Calculated properties

slab model of the orthorhombic Pca21 ZrO2 (101) surface (free-standing, 8 cation layers), polarization along c, 1 OH⁻ adsorbed on the positive surface and 1 H⁺ on the negative surface per 37 Å² cell by HSE06 on r²SCAN+rVV10 geometries (remark: not checked against measurements; sensitive to the arrangement of H) -> vacuum level at the polarization's positive face minus that at its negative face 0.12 eV, change in ionisation energy from the bare film (from the bulk band edge, mean of both faces) -0.61 eV
slab model of the orthorhombic Pca21 HfO2 (011) surface (free-standing, 8 cation layers), polarization along c, 2 OH⁻ adsorbed on the positive surface and 2 H⁺ on the negative surface per 37 Å² cell by r²SCAN on r²SCAN+rVV10 geometries (remark: not checked against measurements; it may have no barrier to the lower form; sensitive to the arrangement of H; only metastable) -> vacuum level at the polarization's positive face minus that at its negative face 0.71 eV